Computed values

r2SCAN meta-GGA predicts that In4Sb2S9 [P-3c1] has a shear elastic modulus of 25 GPa and an E-modulus of 67 GPa.